Computed values

| Crystal | Symmetry | Functional | ΔHf [eV atom⁻¹] | experiment |
|---|---|---|---|---|
| CoBeB2 | Pmc21 | DFT-r2SCAN | -0.09 | - |
| Hf2Ti3Ni2Os3 | Cmcm, no. 63 | DFT-r2SCAN | -0.55 | - |
| Hf5FeTe2 | I4/mcm, no. 140 | r2SCAN+rVV10 | -0.43 | - |
| TlTaCl6 | P-31c, no. 163 | DFT-PBE | -1.36 | - |
| CaYScO4 | P4122, no. 91 | r2SCAN+U | -3.73 | - |
| CsYbI3 | Pnma, no. 62 | r2SCAN+rVV10 | -1.79 | - |
| RbBe4As3 | P4/mmm, no. 123 | DFT-r2SCAN | -0.35 | - |
| KNbWO6 | Pm, no. 6 | DFT-r2SCAN | -2.51 | - |
| CaNiO3 | R-3 | r2SCAN+U | -1.73 | - |
| YNiI | P-3m1, no. 164 | r2SCAN+rVV10 | -0.96 | - |
| Mn4Ni3Cu3Ge2 | P-6m2, no. 187 | DFT-r2SCAN | -0.22 | - |
| Ba2ScO3F | P4/nmm, no. 129 | DFT-PBE | -3.26 | - |
| NaOH | P21/c | r2SCAN+rVV10 | -1.47 | NaOH (Cmcm): formation enthalpy -425.61 kJ/mol (298.15 K) |
| Cu2HgSiSe4 | Pmn21 | DFT-r2SCAN | -0.35 | - |
| Ba2SnSb4 | P-4m2 | DFT-PBE | -0.56 | - |
| CuSiB6 | Cmce | HSEsol | 0.01 | - |
| tetragonal double perovskite Cs2AgAuCl6 | - | HSEsol | -1.20 | - |
| TmNiGe2 | Immm | DFT-PBE | -0.68 | - |
| LuHfSbO6 | P321, no. 150 | r2SCANh | -3.01 | - |
| BaMn3P3 | Pmm2, no. 25 | DFT-r2SCAN | -0.73 | - |
| Na2MnTe2 | Ibam, no. 72 | DFT-HSE06 | -0.96 | - |
| CsMn2SnAs3 | Pmm2, no. 25 | r2SCAN+rVV10 | -0.39 | - |
| Co2IrPd2 | Immm, no. 71 | DFT-r2SCAN | 0.06 | - |
| Ag5BiS4 | Cmc21 | r2SCAN+D4 | -0.19 | - |